First-principles data

r2SCAN+rVV10 gives Bi6O3GeS5 (Cm) (far pair) (remark: doubtful: the moment doesn't fit the electron count, so bands are partly filled on this k-mesh) a total magnetic moment per cell of 1.38 μB and a largest local magnetic moment (spin contribution) of 0.634 μB. HSE gives Ag$_3$PSe$_4$ (Pmn2$_1$, No. 31) a calculated widest DOS gap near the Fermi level E$_F$ of 1.308 eV and a calculated E$_{LUMO}$ − E$_{HOMO}$ of 1.308 eV. r²SCAN gives the (10$\bar{1}$0) surface plane of FrRb$_2$Br$_3$ (francium rubidium bromide) (P$\bar{3}$m1, No. 164) (17.1 Å thick film) an EA of 1.37 eV. HSE gives a neutral Ta vacancy in TaNb4VN6 (R3) (48-atom cell) an electronic DOS in a window of about ±0.4 eV centered on the Fermi energy of 0.177 states/eV per atom. rev-vdW-DF2 predicts that a (1 0 0)-oriented intermetallic SrMgAu$_5$ surface (I$\bar{4}$m2, No. 119) (14.3 Å thick film) has an electronic DOS in a window of about ±0.2 eV centered on the Fermi energy of 0.291 states/eV per atom. HSEsol predicts that a film, in (100) orientation, of ordered Hg$_{0.5}$Zn$_{0.5}$Se (approximately 11 Å in thickness, {10-10}-oriented in the parent hexagonal frame, sulfur in place of the outermost selenium) has an EA of 4.49 eV. HSE predicts that the (001) surface of Cs2MnSnTe4 (Fddd) (6.3 Å film) has a magnetization M of 0.62 μ_B/atom. r2SCAN+D4 gives the neutral point defect Va$_\text{S}$ (site 2 of 4) in ordered ZnS$_{0.5}$Se$_{0.5}$ (Pm, No. 6) (vs. pure elements, 32 atoms/cell) (remark: doubtful: it includes the strain energy of another functional's geometry) an energy of formation of 4.36 eV. PET-OMat-S (machine-learned potential) predicts that intermetallic VCrFe$_4$Pt$_{18}$ (I4/mmm, No. 139) (remark: not the ground state) has a B$_0$ of 201 GPa. BEEF-vdW gives the (11-20) surface of LaPt4CuGa2 (R-3m) (10.6 Å film) a calculated E$_{gap}$ of 0.00 eV. r2SCAN+rVV10 gives YbZnSn (P63mc) (remark: doubtful) an electronic DOS in a window of about ±0.2 eV centered on the Fermi energy of 1.675 states/eV per atom. r²SCAN gives the point defect In$_\text{Al}$ (site 1 of 3) in intermetallic Y$_2$IrPt$_3$Al$_4$ (P$\bar{4}$m2, No. 115) (site fraction 1/16) a lattice constant a of 4.184 Å, a length of lattice vector c of 10.44 Å, a ⟨d⟩ from the doped site to its 4 NNs of 2.663 Å and a ΔV$_{atom}$/V$_{atom}$ of 1.028 %. PET-MAD-S 1.6 (machine-learned potential) gives Ir2AuZn3 (P4/mmm) a V/N of 14.1 Å^3/atom. GGA-PBEsol predicts that a (1 1 0)-oriented zircon-type VTmO$_4$ surface (5.0 Å thick film) has a largest local magnetic moment (spin contribution) of 1.798 μB. GGA-PBEsol gives the neutral point defect Va$_\text{B}$ (3-fold site) in VB$_3$ (vanadium boride) (C2/m, No. 12) (24-atom cell, V-rich growth conditions) an energy of formation of 1.83 eV. rSCAN gives V8Ga2PbSi (I4/mmm) (remark: doubtful: it includes the strain energy of another functional's geometry) an energy of mixing ΔE$_{mix}$ (reference states: V$_4$GaPb and V$_4$GaSi, both in space group P4/mmm) of 46.48 meV/atom. HSE gives N substituting for C in C (P6/mmm) (1 in 36) (remark: doubtful) a total magnetic moment per cell of 0.000 μB and a largest local magnetic moment (spin contribution) of 0.000 μB. r²SCAN predicts that NiCaCN (P4/nmm, No. 129) has an electronic DOS in a window of about ±0.4 eV centered on the Fermi energy of 0.288 states/eV per atom. GGA-PBEsol predicts that intermetallic TiAuZnAl (P2/m, No. 10) has an electronic DOS in a window of about ±0.4 eV centered on the Fermi energy of 0.596 states/eV per atom, an isotropic shear modulus μ (Hill approximation) of 65.46 GPa, an isotropic Young's modulus in the Voigt–Reuss–Hill (VRH) scheme of 169.1 GPa, a Poisson's ratio (Hill) of 0.292, a longitudinal acoustic velocity (polycrystalline average) of 4.941 km s⁻¹ and a polycrystalline shear wave velocity of 2.679 km s⁻¹. PET-OMat-S (machine-learned potential) gives intermetallic BaLa$_4$ (I4/mmm, No. 139) (remark: without LO-TO splitting) a maximum zone-center phonon frequency (no LO-TO splitting) of 92 cm-1. GGA-PBEsol gives a (0 0 1)-oriented intermetallic RhPt$_3$In surface (Cmcm, No. 63) (5.9 Å thick film) a surface energy per unit area of 1.98 J/m^2. r2SCAN0 predicts that Ba3Al2O6 (I4/mmm) has a calculated E$_{gap}$ of 3.98 eV. r²SCAN predicts that a (10$\bar{1}$0)-oriented intermetallic Zr$_2$Ga surface (P6$_3$/mmc, No. 194) (8.3 Å thick film) has a surface energy per unit area of 2.02 J/m^2. r²SCAN gives an isolated sheet of ordered Sn$_{0.6}$Ge$_{0.4}$Se$_2$ (C2/m, No. 12) (2L) an EA of 5.60 eV. r²SCAN predicts that a (1 1 0)-oriented intermetallic Mg$_2$NiAg surface (Fm$\bar{3}$m, No. 225) (11.1 Å thick film) has a surface energy per unit area of 1.11 J/m^2. r2SCAN+rVV10 gives the point defect Co$_\text{Pt}$ (site 1 of 3) in Sr$_2$HfPt$_4$Ge$_3$ (strontium hafnium platinum germanide) (C222, No. 21) (site fraction 1/12) (remark: doubtful: it includes the strain energy of another functional's geometry) a substitutional energy of 0.81 eV. r²SCAN gives Lu substituting for Sc in ScCu2O4 (C2/c) (1 in 4) (remark: doubtful: the cells may differ in a second way, such as a distortion that only some of them made, so their differences needn't come from the stated change) a substitutional energy of -0.55 eV. HSE gives Ba$_3$MnN$_3$ (barium manganese nitride) (P6$_3$/m, No. 176) an electronic DOS in a window of about ±0.4 eV centered on the Fermi energy of 0.242 states/eV per atom, a spin polarization P close to the Fermi level of 63.07 % and a largest local magnetic moment (spin contribution) of 1.470 μB. optB88-vdW gives a neutral Nb-on-Pd antisite (site 3 of 4) in YNb2Pd9 (P4/mmm) (24-atom cell) an electronic DOS in a window of about ±0.4 eV centered on the Fermi energy of 0.539 states/eV per atom. DFT-LDA predicts that LaRhSi (P213) (remark: doubtful: it includes the strain energy of another functional's geometry) has an E$_f$ of -0.94 eV per atom. DFT-LDA predicts that the point defect I$_\text{Se}$ in ZrSnSe$_4$ (zirconium tin selenide) (I$\bar{4}$, No. 82) (site fraction 1/20) has a calculated widest DOS gap near the Fermi level E$_F$ of 0.706 eV and a calculated E$_{LUMO}$ − E$_{HOMO}$ of 0.000 eV. rev-vdW-DF2 predicts that the point defect Na$_\text{Sr}$ in intermetallic Sr$_2$Rh$_3$Sn (R$\bar{3}$m, No. 166) (site fraction 1/8) (remark: doubtful: it includes the strain energy of another functional's geometry) has a substitutional energy of 1.13 eV.